Calculated properties

With SevenNet-l3i5 (machine-learned potential), we obtain for the hafnium niobium titanium oxide HfNbTi2O8 in #8 (biaxial ε∥ = -0.8%, (100) plane) an E(ε) − E(0) of 1.174 meV/atom and a mean biaxial stress (tension positive) of -1.750 GPa.
Calculations on TaWMo in Fmm2 (+0.8% biaxial strain in the (001) plane) with PET-OMat-S (machine-learned potential) yield an E(ε) − E(0) of 2.277 meV/atom and a mean biaxial stress (tension positive) of 2.705 GPa.
With r²SCAN, we obtain for SnGeSi2O8 in #5 (biaxial ε∥ = +3%, (001) plane) an E(ε) − E(0) of 3.257 meV/atom and a mean biaxial stress (tension positive) of 1.117 GPa.
With SevenNet-l3i5 (machine-learned potential), we obtain for the cerium aluminum germanide CeAlGe in #109 (-3% [100] uniaxial strain) an E(ε) − E(0) of 4.566 meV/atom and a σ (uniaxial, tension positive) of -2.160 GPa.
With GGA-PBE, we obtain for Mo2S3Se in #156 (+3% [1-100] uniaxial strain) (remark: doubtful: it includes the strain energy of another functional's geometry) an E(ε) − E(0) of 1.007 meV/atom.
Calculations on Cr6CdGe in Pm-3 (-0.8% biaxial strain in the (001) plane) with MACE-MPA-0 (machine-learned potential) yield an E(ε) − E(0) of 1.619 meV/atom and a mean biaxial stress (tension positive) of -2.607 GPa.
With PET-MAD-S 1.6 (machine-learned potential), we obtain for Ti2CSn MAX phase in #194 (biaxial ε∥ = +0.8%, (0001) plane) an E(ε) − E(0) of 1.545 meV/atom and a mean biaxial stress (tension positive) of 2.045 GPa.
Calculations on BiF3 in Pnma (+2% biaxial strain in the (001) plane) with GGA-PBEsol yield an E(ε) − E(0) of 3.533 meV/atom and a mean biaxial stress (tension positive) of 2.572 GPa.